When Ca1 O6 Pb1 Ti2 (Pmm2, orthorhombic) is calculated with PBEsol (remark: without LO-TO splitting), the highest optical phonon frequency at Γ is 749 1/cm.